First-principles data

With LAK with a full core hole on r2SCAN geometries, we obtain for an O atom (of a hydroxyl; neighbours Zn at 2.08 Å (which has 4 O), Zn at 2.08 Å (5 O), In at 2.18 Å (5 O); H at 0.988 Å; 0.99 Å from the defect) at interstitial H (charge +1; as a hydroxyl; nearest metals Zn at 2.5 Å, Zn at 2.6 Å, Ga at 2.7 Å, In at 2.7 Å and In at 2.9 Å) in amorphous In-Ga-Zn oxide (In:Ga:Zn = 2:2:1) (remark: such values missed their lab check; a learned potential made the glass) a defect-induced shift of the same atom's O K-edge onset of 2.64 eV and a change in oxygen K-edge X-ray absorption centroid energy from that of the same atom without the defect of 1.02 eV.
With r2SCAN with a full core hole, we obtain for an O atom (neighbours Zn at 1.93 Å (which has 4 O), In at 2.05 Å (5 O), In at 2.13 Å (6 O); 3.23 Å from the defect) at an O vacancy (charge +2; the missing O was bonded to 3 Zn; nearest metals Zn at 2.1 Å, Zn at 2.2 Å, Zn at 2.8 Å, Zn at 2.8 Å and Zn at 3.2 Å) in indium zinc oxide (amorphous, 1 In per 2 Zn) (remark: such values missed their lab check; a learned potential made the glass) a defect-induced shift of the same atom's O K-edge onset of -0.37 eV and a change in oxygen K-edge X-ray absorption centroid energy from that of the same atom without the defect of 0.02 eV.
With r2SCAN with half a core hole, we obtain for an O atom (neighbours Ga at 1.87 Å (which has 4 O), Ga at 1.96 Å (5 O), Ga at 2.00 Å (4 O), Ga at 2.25 Å (5 O); 2.92 Å from the defect) at an O vacancy (charge +2; the missing O was bonded to 3 Ga; nearest metals Ga at 2.3 Å, Ga at 2.3 Å, Ga at 2.9 Å, Ga at 3.0 Å and Zn at 3.3 Å) in gallium zinc oxide (amorphous, 5 Ga per 1 Zn) (remark: such values missed their lab check; a learned potential made the glass; includes a lasting rearrangement of the glass) a defect-induced shift of the same atom's O K-edge onset of -0.89 eV and a change in oxygen K-edge X-ray absorption centroid energy from that of the same atom without the defect of -0.05 eV.
Calculations on an O atom (of a hydroxyl; neighbours In at 2.16 Å (which has 5 O), In at 2.29 Å (6 O), In at 2.46 Å (6 O); H at 0.972 Å; 0.97 Å from the defect) at interstitial H (charge +1; as a hydroxyl; nearest metals In at 2.7 Å, In at 2.7 Å, In at 2.7 Å, In at 3.2 Å and In at 3.2 Å) in amorphous multicomponent oxide with In, Ga and Zn cations in a mole ratio of 10:1:1 with r2SCAN with half a core hole (remark: such values missed their lab check; a learned potential made the glass; the structure isn't a minimum in HSE06) yield a defect-induced shift of the same atom's O K-edge onset of 2.59 eV and a change in oxygen K-edge X-ray absorption centroid energy from that of the same atom without the defect of 1.28 eV.